First-principles data

1. amorphous N55Si40C5 at 2.630 g/cm³: DFT-r2SCAN (remark: a learned potential made the glass) zero-frequency dielectric constant 8.13
2. melt-quenched amorphous 68.4SnO$_2$-26.3SiO$_2$-5.3In$_2$O$_3$ (mol%): r2SCAN with HSE06's shift (remark: a learned potential made the glass) theoretical Tauc band gap 2.74 eV, refractive index at 633 nm 1.935
3. melt-quenched amorphous Si$_{20}$B$_{60}$H$_{20}$ (2.270 g/cc): r2SCAN+rVV10 (remark: a learned potential made the glass) elastic modulus (E) 184 GPa, mean coordination number ⟨r⟩ 5.47, average distance between bonded atoms 1.880 angstrom, formation energy E$_f$ 0.187 eV per atom, pressure 4.5 GPa
4. amorphous Sn58Zn22Hf14Si6 oxide: r2SCAN+rVV10 (remark: a learned potential made the glass) density 6.594 g/cc, elastic modulus (E) 117 GPa, average cation coordination 5.52, average distance between bonded atoms 2.043 angstrom, formation energy E$_f$ -2.09 eV per atom
5. amorphous Ge40As10Te43S7: r2SCAN with HSE06's shift (remark: a learned potential made the glass; this method failed a lab check: Tauc gap, between like materials) theoretical Tauc band gap 0.566 eV
6. melt-quenched amorphous 44.4Bi$_2$O$_3$-16.9Nb$_2$O$_5$-38.7TeO$_2$ (mol%): r2SCAN+rVV10 (remark: a learned potential made the glass) density 7.081 g/cc, elastic modulus (E) 50.7 GPa, average cation coordination 5.29, average distance between bonded atoms 2.189 angstrom, formation energy E$_f$ -1.70 eV per atom
7. melt-quenched amorphous 42.3Al$_2$O$_3$-20.3B$_2$O$_3$-37.4SiO$_2$ (mol%): DFT-r2SCAN (remark: a learned potential made the glass) zero-frequency dielectric constant 5.63
8. melt-quenched amorphous 80.2SiO$_2$-7Y$_2$O$_3$-12.8SrO (mol%): r2SCAN+rVV10 (remark: a learned potential made the glass) density 2.956 g/cc, elastic modulus (E) 68.4 GPa, average cation coordination 4.62, average distance between bonded atoms 1.921 angstrom, formation energy E$_f$ -3.13 eV per atom
9. amorphous Ta72Si28 oxide: DFT-r2SCAN (remark: a learned potential made the glass) zero-frequency dielectric constant 12.4
10. amorphous Zr42Al23Hf18Si17 oxide: r2SCAN+rVV10 (remark: a learned potential made the glass) density 5.312 g/cc, elastic modulus (E) 133 GPa, average cation coordination 5.66, average distance between bonded atoms 2.009 angstrom, formation energy E$_f$ -3.45 eV per atom
11. melt-quenched amorphous 39.9La$_2$O$_3$-60.1ZrO$_2$ (mol%): r2SCAN+rVV10 (remark: a learned potential made the glass) density 5.857 g/cc, elastic modulus (E) 99.6 GPa, average cation coordination 6.47, average distance between bonded atoms 2.333 angstrom, formation energy E$_f$ -3.71 eV per atom
12. melt-quenched amorphous 83.7TiO$_2$-16.3Ta$_2$O$_5$ (mol%): DFT-r2SCAN (remark: a learned potential made the glass) zero-frequency dielectric constant 29.4
13. melt-quenched amorphous Ag$_{18}$Se$_{69}$S$_{13}$: r2SCAN+rVV10 (remark: a learned potential made the glass) density 5.053 g/cc, elastic modulus (E) 21.9 GPa, mean coordination number ⟨r⟩ 2.96, average distance between bonded atoms 2.511 angstrom, formation energy E$_f$ 0.0833 eV per atom
14. melt-quenched amorphous Si$_{20}$Se$_{80}$: a learned potential density 3.480 g/cc, number of atoms per unit volume 30.46 atoms/nm³, average coordination 2.402
15. melt-quenched amorphous La$_{0.68}$Si$_{0.17}$Hf$_{0.15}$O$_{1.446}$N$_{0.143}$: r2SCAN+rVV10 (remark: a learned potential made the glass) density 6.227 g/cc, elastic modulus (E) 86.6 GPa, average cation coordination 6.10, average distance between bonded atoms 2.342 angstrom, formation energy E$_f$ -3.43 eV per atom
16. melt-quenched amorphous Si$_{0.83}$B$_{0.17}$O$_{1.254}$N$_{0.441}$: r2SCAN with HSE06's shift (remark: a learned potential made the glass) theoretical Tauc band gap 5.96 eV, refractive index at 633 nm 1.619
17. amorphous Hf73Ta27 oxide: DFT-r2SCAN (remark: a learned potential made the glass) zero-frequency dielectric constant 20.1
18. melt-quenched amorphous 44Al$_2$O$_3$-50.7MgO-5.2Ta$_2$O$_5$ (mol%): DFT-r2SCAN (remark: a learned potential made the glass) zero-frequency dielectric constant 9.61
19. melt-quenched amorphous 27.4In$_2$O$_3$-38.2ZnO-17.8SnO$_2$-16.6ZrO$_2$ (mol%): DFT-r2SCAN (remark: a learned potential made the glass) zero-frequency dielectric constant 16.5
20. melt-quenched amorphous 75.6HfO$_2$-12.2Ta$_2$O$_5$-4.1Sc$_2$O$_3$-8.1TiO$_2$ (mol%): r2SCAN with HSE06's shift (remark: a learned potential made the glass) theoretical Tauc band gap 4.54 eV, refractive index at 633 nm 2.147
21. melt-quenched amorphous 50SnO$_2$-50ZnO (mol%): DFT-r2SCAN (remark: a learned potential made the glass) zero-frequency dielectric constant 14.2
22. melt-quenched amorphous Ge$_{43}$Te$_{36}$Se$_{21}$: r2SCAN with HSE06's shift (remark: a learned potential made the glass; this method failed a lab check: Tauc gap, between like materials) theoretical Tauc band gap 0.573 eV
23. amorphous Zr51Ti49 oxide: r2SCAN+rVV10 (remark: a learned potential made the glass) density 4.801 g/cc, elastic modulus (E) 137 GPa, average cation coordination 6.21, average distance between bonded atoms 2.054 angstrom, formation energy E$_f$ -3.49 eV per atom
24. melt-quenched amorphous 15.6Ta$_2$O$_5$-84.4TeO$_2$ (mol%): DFT-r2SCAN (remark: a learned potential made the glass) zero-frequency dielectric constant 24.0